First-principles data

Compound	Space group	Case	Theory	Remark	Result
rutile stannic oxide	-	Co-on-Sn substitution, charge -1, spin 2, about D2h symmetry, nucleus: O with 2 Sn at 2.03 to 2.04 Å and 1 Co at 2.04 Å, 2.04 Å from the atom with the most spin, mean of 4 alike	HSE	-	p contribution to the site's PAW-sphere spin magnetisation 0.090 electrons
N on Si's site near the interface of pseudomorphic Si0.75Ge0.25 on Si(001)	-	in the Si0.75Ge0.25, 7.9 Å away from interface 1, site bonded to 1 germanium and 3 silicon atoms	HSE	one site in one model; this method missed its lab check	defect transition level above the valence band of Si0.75Ge0.25 for charge 0 → -1, without lattice relaxation after the transition 0.82 eV; energy gained by relaxing the defect in charge state -1 from the geometry of charge state 0 0.24 eV; defect transition level above the valence band of Si0.75Ge0.25 for charge -1 → 0, without lattice relaxation after the transition 0.24 eV; energy gained by relaxing the defect in charge state 0 from the geometry of charge state -1 0.34 eV; mass-weighted displacement ΔQ between charge states 0 and -1 3.3 amu^½ Å
non-crystalline In-Zn oxide of metal composition In:Zn = 2:1	-	In atom (neighbours O at 2.07, 2.12, 2.15 and 2.18 Å; H at 1.84 Å; nearest metal Zn at 3.23 Å; 1.84 Å from the defect) at an O vacancy holding two H (charge 0; as two H on metals; the missing O was bonded to 3 In and 1 Zn; nearest metals In at 2.0 Å, In at 2.1 Å, In at 2.4 Å, Zn at 2.7 Å and In at 3.3 Å)	LAK on r2SCAN geometries	such values missed their lab check, which had only other elements; a learned potential made the glass	nuclear quadrupole interaction constant C_Q(¹¹⁵In) -65 MHz; EFG asymmetry parameter η 0.55
the reaction N2H4* + I* → NH2NH* + HI* on Mo(110) precovered with 5.3 I per nm²	-	1.12 nm² cell	harmonic transition-state theory on optB88-vdW//rev-vdW-DF2	the same calculation in rev-vdW-DF2 missed its lab check on clean surfaces' barriers; the barrier may be too high, as the path starts above the reactants' lowest state	log10 of the site-normalized backward rate constant in s⁻¹ at unit coverages, 300 °C 5.4
Co(0001) with 1.2 F/nm² on the terrace	-	etch step *CoF + *F → CoF2(g) (the Co is an adatom, and takes F from the terrace), periodic surface cell, 0.84 nm² in area	rev-vdW-DF2//r2SCAN+rVV10	not checked against measurements; the open-shell product is less sure	desorption energy of the gas-phase product from its most stable adsorbed configuration found 2.68 eV
Zr(CH3O)(MeCp) adsorbed on Al-terminated D023-ZrAl3(110)	-	-	optB88-vdW//rev-vdW-DF2	the same calculation in rev-vdW-DF2 missed its lab check	formation energy taking Zr(s), CH4(g), H2O(g) and H2(g) as the reference states 3.14 eV
ferroelectric Pca2_1 HfO2(001) film sandwiched between W(110) electrodes under short-circuit conditions	-	8 cation planes thick, bcc W strained to fit the film, abrupt single-domain model, polarization counted from cubic fluorite, with 1/2 N added for each outermost cation at its top interface, polarized away from the top interface	PBEsol with a finer k-mesh on r2SCAN+rVV10 geometries	the same calculation in HSE06 missed its lab check	Φn (P pointing away from the interface) 1.65 eV; electron barrier height for polarization directed toward the interface 2.07 eV; hole barrier height for polarization directed away from the interface 2.75 eV; φBp at the interface where P points from the film into the electrode 2.33 eV
α-arsenic selenide	-	Pd-on-As substitution, 4e Wyckoff site, 3 Se neighbours, mean distance 2.42 Å	G₀W₀@r2SCAN + r2SCAN+rVV10 relaxation energies	less sure for a partly filled d or f shell; not converged with the cell's size; not checked against measurements	(0/1+) thermodynamic transition level above the valence band edge 0.44 eV; (1-/0) thermodynamic transition level above the valence band edge 1.16 eV; (3-/1-) thermodynamic transition level above the valence band edge 1.85 eV
monoclinic HfO2(010) between TiN(001) electrodes	-	added Mg atom (bonded to 5 O at 1.92 to 2.38 Å; 3.2 Å into the monoclinic HfO2(010) from the electrode's outer plane) at Mg on Hf's site (3.2 Å into the monoclinic HfO2(010) from the electrode's outer plane) in a stack	PBEsol ΔSCF on r2SCAN geometries	atoms' shifts narrowly missed their lab check; one small model of the interface; the stack has a lower, rebuilt form; the oxide's binding energies are probably too high	Mg 2p BE (vs. EF, calibrated to one measured line) 50.28 eV
interstitial H near the interface of monoclinic HfO2(001) on amorphous SiO2	-	0.2 Å into the amorphous SiO2 from interface 2, bonded to 1 O at charge +2, bonded to 1 Hf + 1 Si at charge -1	HSE	one site in one model	M_tot (spin) for charge state +2 1 μ_B; shortest bond length of the H atom, to O, charge state +2 0.981 Å; intrinsic atomic orbital (IAO) partial charge of H in charge state +2 0.41 e; maximum on-site spin moment from Hirshfeld partitioning, on O, charge state +2 0.86 μ_B
HfZrO4	Pc	Sr on Hf's site next to Ti on Hf's site, an ordered alloy, in its lowest form at each charge	HSE	not checked against measurements	variation in defect formation energy with Fermi level at the top of the valence band, charge state -2, isotropic volume change of -1.5% 236 meV; variation in defect formation energy with Fermi level at the top of the valence band, charge state -2, isotropic volume change of +1.5% -244 meV; formation energy at -2% (001) biaxial strain relative to the unstrained crystal, charge state -2, Fermi level at the valence band maximum 297 meV; formation energy at +2% (001) biaxial strain relative to the unstrained crystal, charge state -2, Fermi level at the valence band maximum -425 meV; formation energy change ΔE_form at the VBM for defect charge -2 (uniaxial stress ∥ [100], -1% strain) 30 meV; formation energy change ΔE_form at the VBM for defect charge -2 (uniaxial stress ∥ [100], +1% strain) -45 meV
O vacancy with added H and OH near the interface of SiO2 on Si(001) (model 2)	-	located in Si, interface 1 at a distance of 0.8 Å	HSE	one site in one model; one charge is only metastable; a lower structure may be missing; this method missed its lab check	trap energy ET − EV for the +2/0 transition, referenced to the Si valence band -0.41 eV; trap energy ET − EV for the +1/0 transition, referenced to the Si valence band -1.12 eV